Simulation summary

r2SCAN+rVV10 gives SnBaS2 in No. 9 a mass that the first step gives off as S of 10.0 %.

r2SCAN+U+rVV10 gives LaY4CoI8 in P4/m a largest atomic moment of 1.59 μB, a magnetisation of 0.00 T and a lead of parallel spins over the best other order of -99 meV per magnetic atom.

r2SCAN gives SrB2O4 in No. 14 a formation energy of -2.9 eV per atom.

r2SCAN+rVV10 gives PaCsS3 in No. 221 a volume of 29 Å³ per atom.